First-principles data

crystal  space group  case  theory  remark  result  measured
GaAu2RhSc4  R-3m  -  r2SCAN  -  calculated density 8.309 g cm⁻³; nearest-neighbor distance averaged over all atoms 2.829 Å; a 4.733 Å; lattice constant c 23.07 Å; mean Au-site bond distance (CN = 14) 3.089 Å  -
NaPbCoH6  F-43m  -  HSE06  -  calculated density 5.239 g cm⁻³; nearest-neighbor distance averaged over all atoms 1.770 Å; a 7.206 Å; mean Pb-site bond distance (CN = 12) 2.561 Å  -
He  Fm-3m  -  HSE06+D3  doubtful: two programs disagree under rVV10  calculated density 0.524 g cm⁻³; nearest-neighbor distance averaged over all atoms 2.618 Å; a 3.702 Å; mean He-site bond distance (CN = 12) 2.618 Å  -
SnZrTiS6  R-3  R-3 chemical order, 0% hetero-pairs  r²SCAN+rVV10  -  calculated density 3.797 g cm⁻³; nearest-neighbor distance averaged over all atoms 2.509 Å; a 6.223 Å; lattice constant c 35.22 Å  -
Co3Si  Cmcm  -  r2SCAN  -  calculated density 8.114 g cm⁻³; nearest-neighbor distance averaged over all atoms 2.321 Å; a 6.197 Å; b-axis lattice constant 7.348 Å; lattice constant c 3.683 Å; closest interatomic contact involving cobalt 2.306 Å  -
AuCo4Ta  F-43m  AFM, alternating (001) planes  PBEsol  -  calculated density 14.12 g cm⁻³; nearest-neighbor distance averaged over all atoms 2.468 Å  -
BiPrSe3  Cmcm  -  PBEsol  -  calculated density 7.209 g cm⁻³; nearest-neighbor distance averaged over all atoms 2.885 Å; a 4.057 Å; b-axis lattice constant 13.42 Å; lattice constant c 9.930 Å; mean Bi-site bond distance (CN = 6) 2.904 Å  -
AlGaPSb  Pmc21  -  r2SCAN  -  calculated density 4.230 g cm⁻³; nearest-neighbor distance averaged over all atoms 2.449 Å; a 4.091 Å; b-axis lattice constant 7.092 Å; lattice constant c 6.749 Å; mean P-site bond distance (CN = 4) 2.404 Å  -
Mg2TaSe3  P-3m1  -  r2SCAN  -  calculated density 6.693 g cm⁻³; nearest-neighbor distance averaged over all atoms 2.677 Å; a 3.645 Å; lattice constant c 10.06 Å; mean Se-site bond distance (CN = 6) 2.691 Å  -
AlMn  Pm-3m  up-up-down-down magnetic structure  PBEsol  -  calculated density 5.470 g cm⁻³; nearest-neighbor distance averaged over all atoms 2.530 Å  AlMn (τ (L1_0), P4/mmm): density = 5.2 g/cm³
PbK2Ge2Te4  C2/m  -  r2SCAN  -  calculated density 5.157 g cm⁻³; nearest-neighbor distance averaged over all atoms 2.976 Å; a 17.93 Å; b-axis lattice constant 4.251 Å; lattice constant c 9.028 Å; conventional-cell β 118.2 °  -
Al6Cu3Ru  P3m1  -  r2SCAN  -  calculated density 5.078 g cm⁻³; nearest-neighbor distance averaged over all atoms 2.474 Å; a 4.123 Å; lattice constant c 10.08 Å; mean Ru-site bond distance (CN = 11) 2.601 Å  -